{"compound": "an O vacancy near the interface of amorphous Al2O3 on amorphous In3GaZn2O8", "system": "0.4 Å into the amorphous Al2O3 from interface 2, at a site bonded to 2 Al + 2 Zn", "method": "DFT-HSE06", "remark": "one site in one model; a metastable level; this method missed its lab check", "thermodynamic charge-state transition energy (+1/0) measured from the valence band top of amorphous In3GaZn2O8 [eV]": 2.22, "trap level (+1/0) below E_C of a-In3GaZn2O8 [eV]": 0.04, "thermodynamic charge-state transition energy (+1/0) measured from the valence band top of amorphous Al2O3 [eV]": 2.72, "trap level (+1/0) below E_C of a-Al2O3 [eV]": 2.72}